First-principles data

tetragonal Co2CaSi2 (I4/mmm), (110) top surface, current in that plane and perpendicular to [1-10], single crystal with fully diffuse surfaces
functional: r²SCAN + a Boltzmann size-effect model
remark: not checked against measurements; its bulk resistivity comes from a calculation that missed its lab check
ρ_film (5 nm, 295 K): 18.7 μΩ·cm
ρ_film (10 nm, 295 K): 13.7 μΩ·cm
ρ_film (20 nm, 295 K): 10.9 μΩ·cm

vacancy-compensated Er-doped Pca2₁ ZrO2, Er on 18.8% of cation sites and vacancies on 4.69% of O sites, stress-free, one quasi-random Zr26Er6O61 cell, single domain, axis 1 the long one and 3 along the polarization as counted from fluorite
functional: DFT-HSE06
remark: not checked against measurements; the polar phase is strongly distorted; a more distorted form of the stress-free polar phase is lower
elastic constant C11: 299 GPa
elastic constant C22: 379 GPa
elastic constant C33: 384 GPa
elastic constant C23: 126 GPa
elastic constant C13: 91 GPa
elastic constant C12: 116 GPa

β-Si3N4(0001) with 6.0 OH and 6.0 NH per nm², reaction O-H* + SiMe2(NMe2)2 → O-SiMe2(NMe2)* + HNMe2 (SiMe2(NMe2)2 = bis(dimethylamino)dimethylsilane), 1.50 nm² cell, gas at 10 Pa
functional: transition-state theory on HSE06-D3(BJ)//r²SCAN+rVV10
remark: r2SCAN+rVV10 missed its lab check on sticking probabilities; a lower path may exist; the slab has a lower form
log10 of net reaction events per site per second at 150 °C, disregarding competing reactions: -2.0
log10 of net reaction events per site per second at 250 °C, disregarding competing reactions: -2.1
log10 of net reaction events per site per second at 350 °C, disregarding competing reactions: -2.2
log10 of net reaction events per site per second at 450 °C, disregarding competing reactions: -2.2

an adlayer of atomic I on N/Ti-terminated TiN(100), 1.07 nm² cell
functional: RPBE//rev-vdW-DF2
remark: not checked against measurements
average formation energy per adsorbate at a coverage of 6.5 nm⁻², relative to gas-phase I2: -0.83 eV
average formation energy per adsorbate at a coverage of 7.5 nm⁻², relative to gas-phase I2: -0.68 eV
average formation energy per adsorbate at a coverage of 8.4 nm⁻², relative to gas-phase I2: -0.50 eV

cleavage of chlorine from surface-bound SiHCl2, with SiHCl and Cl both staying adsorbed, on tetragonal WSi2(112) terminated by silicon
functional: harmonic transition-state theory on RPBE//rev-vdW-DF2
remark: the surface itself rearranges
log10 of the rate constant of the forward reaction in s⁻¹ at 200 °C: 6.0
log10 of the rate constant of the forward reaction in s⁻¹ at 300 °C: 7.1
log10 of the rate constant of the forward reaction in s⁻¹ at 400 °C: 7.8
log10 of the reverse reaction rate per site in s⁻¹ at unit coverages and 300 °C: 4.7

pyridine adsorbed on Si(100)-(2×1), with one Cl on each dimer atom, coverage 0.85 per nm², intact
functional: CCSD(T)-corrected RPA+rSE//r²SCAN+rVV10
remark: not checked against measurements
E_slab+ads − E_slab − E_ads,free: -0.30 eV

a-InGaZnO4 at a low density of 4.75 g/cm³, O atom (bonded to 1 In and 3 Zn; 3.88 Å from the defect) at an O vacancy (charge +2; the missing O was bonded to 2 In and 2 Zn; nearest metals Zn at 1.9 Å, Zn at 2.3 Å, In at 2.3 Å, In at 3.0 Å and Zn at 3.3 Å)
functional: LAK on r²SCAN geometries
remark: such values missed their lab check; a learned potential made the glass; the structure isn't a minimum in HSE06; includes a lasting rearrangement of the glass
¹⁷O quadrupolar coupling constant C_Q: 2.63 MHz

vacancy-compensated Ca-doped Pca2₁ ZrO2, Ca on 3.12% of cation sites and vacancies on 1.56% of O sites, clamped to the polar phase's (111) plane at +2% biaxial strain, in its own lowest orientation, one quasi-random Zr31CaO63 cell
functional: r²SCAN+rVV10
remark: not checked against measurements
relative energy with respect to the ferroelectric Pca2_1 film: 0.0 meV per formula unit